Calculated properties

1. Al₂InSb₃ [P3m1], at a pressure of 4.5 GPa: DFT-r2SCAN min. optical phonon freq. at Γ (imag. as negative) 32.40 cm⁻¹
2. Co₂P [Fm3̄m], (001) plane strained biaxially by +1.5%: DFT (LDA) min. optical phonon freq. at Γ (imag. as negative) 303.0 cm⁻¹
3. 3R-MoSSe [R3m]: PBE+D3(BJ) min. optical phonon freq. at Γ (imag. as negative) 206.1 cm⁻¹
4. Au₅Sr [P6/mmm], uniaxial [0001] strain of +0.75%: DFT-PBE min. optical phonon freq. at Γ (imag. as negative) 37.87 cm⁻¹
5. ordered LiCl₀.₅Br₀.₅ [P3m1], (0001) plane strained biaxially by +2%: DFT-PBEsol min. optical phonon freq. at Γ (imag. as negative) 62.84 cm⁻¹, average electronic part of the relative permittivity 2.685
6. Mo4IrPt2Ag [Pmm2]: MACE-MPA-0 (machine-learned potential) min. optical phonon freq. at Γ (imag. as negative) 58.97 cm⁻¹
7. Ba₂LaNbO₆ [C2/m], -3.6% (001) biaxial strain, out-of-plane dimension fixed: PET-OMAD-S (machine-learned potential) min. optical phonon freq. at Γ (imag. as negative) 96.48 cm⁻¹
8. BiI₆Sb [R3]: PET-MAD-S 1.6+D3(BJ) (machine-learned potential) min. optical phonon freq. at Γ (imag. as negative) 38.31 cm⁻¹